DFT results

Within DFT (PBEsol), FeCo₃Zn₄ in P4/mmm is found to have a total magnetic moment per atom of 0.69 μB per atom.